At the r2SCAN+SOC level, conduction-band electrons in Bi₃InS₆ (space group R3m, #160) (remark: The undoped crystal's own electrons and holes change the coefficient by 10 μV/K or more up to 10¹⁸ per cm³ at 900 K, and the second set's often at heavier doping and lower temperature too. Those values hang on the gap, and on giving electrons and holes the same relaxation time. r2SCAN usually makes a gap too narrow. HSE06 gives these bands a gap of 0.81 eV) shows a Seebeck coefficient (1e+18 cm⁻³ doping, 900 K) of -292 uV/K, a Seebeck coefficient (1e+19 cm⁻³ doping, 900 K) of -288 uV/K and a Seebeck coefficient (1e+20 cm⁻³ doping, 900 K) of -122 uV/K.
At the r2SCAN+SOC level, free holes in AlCaH₅ (space group P2₁/c, #14) shows a Seebeck coefficient (1e+18 cm⁻³ doping, 900 K) of 654 uV/K, a Seebeck coefficient (1e+19 cm⁻³ doping, 900 K) of 456 uV/K, a Seebeck coefficient (1e+20 cm⁻³ doping, 900 K) of 266 uV/K and a Seebeck coefficient (1e+21 cm⁻³ doping, 900 K) of 113 uV/K.